Calculated properties

According to PBE, the (1 1 1) facet of fcc Rh (4.4 Å film) has a surface energy of 2.01 J/m2.